When a neutral As vacancy (site 2 of 4) in Ga4AlAs4Sb (space group R3m) (30-atom cell) is calculated with r²SCAN, the average outward displacement of the defect's nearest neighbors is -0.194 angstrom and the maximum atomic displacement in the host lattice is 0.473 angstrom.

When PdIn4(101) (space group P4/nbm) (d_slab = 8.5 Å) is calculated with LDA (remark: doubtful: it includes the strain energy of another functional's geometry), the surface formation energy is 0.79 J/m².

We ran HISS on a slab model of the (110) surface of iron monosilicide (thickness t ≈ 14 Å) and found that its work function φ is 4.80 eV.

When neutral tantalum on the titanium site (next to 6 Ta, 4 Ti and 4 W) in Ti5Ta5W2 (space group C2/m) (36-atom supercell, referenced to the pure elements) is calculated with GGA-PBEsol, the E_f is -0.09 eV.

We ran GGA-PBEsol on RbK2ReO4 (space group I-4) (remark: doubtful) and found that its unit-cell edge length c is 7.894 angstrom.

When a two-dimensional (2D) nanosheet of CuC3NH4I is calculated with LDA, the ionization potential (IP) is 4.67 eV.

We ran PBEsol+DMFT on Fe substituting for Ni (site 3 of 4) in Pt3Ni4 (space group R3m) (25% Fe) and found that its highest long-lived on-site d-electron moment in the paramagnetic (PM) phase is 2.546 μB and its maximum instantaneous local moment of a d shell is 2.788 μB.

We ran LDA on Rh4Ni(001) (space group Immm) (d_slab = 19.7 Å) and found that its theoretical VBM–CBM gap is 0.00 eV.